DFT results

At the DFT (r2SCAN) level, Mn6FeZnN2 [P4/mmm] shows a Young's modulus E of 212 GPa.